Computed values

hexagonal Ta₂N (space group P3̄1m), -1.5% biaxial strain in the (0001) plane by r²SCAN → mean atomic volume 13.1 A^3/atom
ZnGa2SeTe3 (space group P1), P1 order with 42% unlike pairs by PET-OMAD-S (machine-learned potential) → mean atomic volume 28.0 A^3/atom